First-principles data

According to DFT (PBEsol), Cd3Se2Te (space group P3m1) has a lowest optical phonon at the zone centre (negative if imaginary) of 26.88 cm⁻¹.
According to PW91, pyrochlore Ru2Hg2O7 has a density of states within about 0.4 eV of the Fermi level of 0.679 states/eV per atom.
According to DFT (PBEsol), chromium mononitride (space group I4/mmm) (+1% isotropic strain within the (001) plane) has a largest spin moment on one atom of 2.187 μB, an energy relative to the unstrained cell of 2.989 meV/atom and a mean in-plane stress, positive in tension of 6.282 GPa. In experiments on unstrained CrN (NaCl type), the ordered moment is 2.4 μB (for Cr, low temperature, neutron diffraction).
At the DFT (LDA) level, TiW2MoS8 (space group P3m1) shows a density of states within about 0.4 eV of the Fermi level of 0.140 states/eV per atom.
At the PET-OMat-S (machine-learned potential) level, HfZrNbN3 (space group Imm2) shows a lowest optical phonon at the zone centre (negative if imaginary) of 103.0 cm⁻¹.
According to DFT (PBE), β1-trinickel silicide has a mean Fermi velocity of 1.618 10⁵ m/s, a Drude plasma energy (mean over directions) of 1.783 eV and a resistivity times mean free path, ρλ (mean over directions) of 25.12 10⁻¹⁶ Ω m².
At the DFT (r2SCAN) level, ruthenium monosilicide (space group Fm-3m) (at 4.5 GPa) (remark: doubtful) shows a density of states within about 0.2 eV of the Fermi level of 0.233 states/eV per atom and a mean Fermi velocity of 3.486 10⁵ m/s.
According to rigid-ion Morse (force field), Ti3GeO8 (space group C2) (remark: doubtful) has a volume of 22.6 Å³/atom.